Calculated properties

1. Cu in place of one Si atom 3.0 Å below the Si-terminated NiSi2(111) surface: BEEF-vdW on rescaled rev-vdW-DF2 geometries (remark: the same calculation in rev-vdW-DF2 missed its lab check on pure metals) substitution energy (Cu taken from solid Cu, Si returned to solid Si) -0.12 eV, segregation energy (from the like site 4.6 Å deep, negative if this site is favored) 0.11 eV
2. F substituting for one Ru atom 2.3 Å beneath the stepped Ru(10-15) surface: rev-vdW-DF2 (remark: this method missed its lab check on pure metals; metastable, as the impurity lies over 1 eV lower away from the site) substitution energy (F taken from gaseous HF minus ½ H2, Ru returned to solid Ru) 3.93 eV, segregation energy (from the like site 3.9 Å deep, negative if this site is favored) -0.50 eV
3. C in place of one Al atom in the top plane of the Al-terminated θ-CuAl2(001) surface, C relaxes off the site: RPBE on rescaled rev-vdW-DF2 geometries (remark: the same calculation in rev-vdW-DF2 missed its lab check on pure metals) substitution energy (C taken from gaseous CH4 minus 2 H2, Al returned to solid Al) 3.20 eV, segregation energy (from the like site 4.7 Å deep, negative if this site is favored) -0.71 eV
4. substitutional In at a site 4.0 Å below the Rh(110) surface: rev-vdW-DF2 (remark: this method missed its lab check on pure metals) substitution energy (In taken from gaseous InH3 minus 3/2 H2, Rh returned to solid Rh) -2.36 eV, segregation energy (from the like site 5.2 Å deep, negative if this site is favored) -0.09 eV
5. tantalum incorporated at one Si lattice site 6.1 Å beneath the CoSi2(111) surface (Si-terminated): r²SCAN+rVV10 on rescaled rev-vdW-DF2 geometries (remark: the same calculation in rev-vdW-DF2 missed its lab check on pure metals; the thin clean slab is slightly more stable with its upper planes slid) substitution energy (Ta taken from solid Ta, Si returned to solid Si) 0.66 eV
6. zinc incorporated at one Al lattice site 5.3 Å beneath the Al3Ta(110) surface (Al-terminated): RPBE on rescaled rev-vdW-DF2 geometries (remark: the same calculation in rev-vdW-DF2 missed its lab check on pure metals) substitution energy (Zn taken from solid Zn, Al returned to solid Al) 0.43 eV
7. Ga substituting for one W atom in the first layer of the W(100) surface: rev-vdW-DF2 (remark: this method missed its lab check on pure metals) substitution energy (Ga taken from gaseous GaH3 minus 3/2 H2, W returned to solid W) -2.99 eV, segregation energy (from the like site 4.6 Å deep, negative if this site is favored) -2.59 eV
8. RhAl(110) slab with one Ga atom substituted at the Rh site 4.3 Å below its Al/Rh-terminated surface: RPBE on rescaled rev-vdW-DF2 geometries (remark: the same calculation in rev-vdW-DF2 missed its lab check on pure metals) substitution energy (Ga taken from gaseous GaH3 minus 3/2 H2, Rh returned to solid Rh) 1.81 eV
9. C in place of one Mo atom 2.4 Å below the Si-terminated Mo3Si(110) surface: BEEF-vdW on rescaled rev-vdW-DF2 geometries (remark: the same calculation in rev-vdW-DF2 missed its lab check on pure metals; a host atom moved far off its site) substitution energy (C taken from gaseous CH4 minus 2 H2, Mo returned to solid Mo) 4.10 eV, segregation energy (from the like site 4.1 Å deep, negative if this site is favored) -0.17 eV
10. single C-for-Ni substitution 4.0 Å under the mixed Ni–Si termination of NiSi(111), axes b < a < c, C relaxes off the site: r²SCAN+rVV10 on rescaled rev-vdW-DF2 geometries (remark: the same calculation in rev-vdW-DF2 missed its lab check on pure metals) substitution energy (C taken from gaseous CH4 minus 2 H2, Ni returned to ferromagnetic solid Ni) 4.20 eV
11. substitutional As atom in the topmost atomic layer of the stepped Mo(321) surface: rev-vdW-DF2 (remark: this method missed its lab check on pure metals) substitution energy (As taken from gaseous AsH3 minus 3/2 H2, Mo returned to solid Mo) -3.28 eV, segregation energy (from the like site 4.0 Å deep, negative if this site is favored) -2.92 eV
12. single Mo-for-Co substitution 4.3 Å under the mixed Co–Si termination of CoSi(100): BEEF-vdW on rescaled rev-vdW-DF2 geometries (remark: the same calculation in rev-vdW-DF2 missed its lab check on pure metals; the clean slab may be magnetic) substitution energy (Mo taken from solid Mo, Co returned to ferromagnetic solid Co) 1.81 eV